Computed values

crystal	space group	system	method	remark	result
gaseous MoO(OSiH3)(OH)Br2	-	-	ωB97X-D3(BJ)	-	dipole moment 1.97 D
hcp Ru(0001) roughened by a compact island of about half a monolayer of its own atoms	-	simulation cell covering 101 Å² of surface	PBEsol + Boltzmann transport	the same calculation in r2SCAN missed its lab check	1 − p, with p the Fuchs specularity parameter (0 for specular reflection) 0.719; (ρ − ρ_bulk)·d per surface of a thick film 5.17 μΩ cm nm
H-covered diamond(111)	-	neutral Ge atom on C's site, in-plane supercell area of 0.88 nm²	HSE06-D3(BJ)//r2SCAN+rVV10	its k-points omit Γ, so the gap may be too wide	theoretical gap of the thin slab with its surface states (with Ge in the eighth atomic layer) 3.30 eV; highest occupied level of the slab (with Ge in the eighth atomic layer, relative to vacuum) -3.97 eV; lowest unoccupied level of the slab (with Ge in the eighth atomic layer, relative to vacuum) -0.67 eV
4H-carborundum	P6_3mc	B-O pair (B_C–O_i), minimum-energy configuration at every charge state	DFT-HSE06	not checked against measurements	trap level Et − Ev (+/-) 1.83 eV; pressure dependence of the (+1/-1) level above EV, d(ET − EV)/dP 6 meV/GPa; d(EC − ET)/dp, +1/-1 level -4 meV/GPa